{"formula": "RuSi", "sg": "Pm-3m", "case": "0.2 at.% excess Si", "xc": "RPBE + dilute-defect thermodynamics", "remark": "the same calculation in r2SCAN missed its lab check on diffusion in compounds; a lower path may exist", "apparent activation energy for interstitial-mediated diffusion at 300 °C, Ru interstitial, formation plus migration [eV]": 8.69, "apparent activation energy for interstitial-mediated diffusion at 300 °C, Si interstitial, formation plus migration [eV]": 5.28}
{"formula": "Ru2Al3", "sg": "I4/mmm", "case": "0.2 at.% excess Ru", "xc": "r2SCAN + dilute-defect thermodynamics", "remark": "this method missed its lab check on diffusion in compounds; a lower path may exist; uses lower magnetic states in which it wasn't relaxed", "effective activation energy for Ru interstitial-mediated diffusion in the basal plane at 300 °C (formation + migration) [eV]": 5.54}